With HISS, we obtain for C on Ge's site next to N on Ge's site in diamond-cubic Ge (Fd-3m) (net spin 0 μB at charge -1 and 1 μB at charge -2, in a metastable form at charge -1) (remark: it has rearranged away from the named sites; one charge is never the lowest (negative U); such values missed their lab check) a vertical emission energy for recombination of a conduction band electron with the defect in charge state -1 of 0.37 eV, a vertical photoionisation energy for electron release from charge state -2 of 0.61 eV, a vertical optical emission energy, defect to valence band, charge -2 before capture of 0.45 eV and a Franck-Condon photoionization energy for hole release from charge -1 of 0.69 eV.
Calculations on Y on Zr's site in HfZrO4 (Pc) (net spin 1 μB at charge 0 and 0 μB at charge -1) with DFT (r2SCAN) (remark: the same atoms are lower as another defect; such energies were too low in their lab check) yield a vertical emission energy for recombination of a conduction band electron with the defect in charge state 0 of 3.56 eV.
With hybrid DFT (HSE06), we obtain for the vacancy-carbon pair (VN–CN) in beta-Si₃N₄ (P6₃/m) (at N sites with 3 Si neighbors (average 1.73 Å) and 3 Si neighbors (average 1.74 Å), spin moment 1 μB in the -1 charge state and 0 μB in the -2 charge state, with the -2 charge state in a metastable structure) (remark: the pair isn't bound at some charges; such energies were too low in their lab check) a vertical emission energy for recombination of a conduction band electron with the defect in charge state -1 of 0.83 eV, a vertical photoionisation energy for electron release from charge state -2 of 2.98 eV, a vertical optical emission energy, defect to valence band, charge -2 before capture of 2.79 eV and a Franck-Condon photoionization energy for hole release from charge -1 of 4.94 eV.
Calculations on a nitrogen dopant on an oxygen site (NO) in anatase TiO₂ (I4₁/amd) (net spin moment: 1 μB for charge 0, 0 μB for charge -1) with HISS (remark: one charge is never the lowest (negative U); such values missed their lab check) yield a vertical emission energy for recombination of a conduction band electron with the defect in charge state 0 of 0.77 eV and a vertical photoionisation energy for electron release from charge state -1 of 3.39 eV.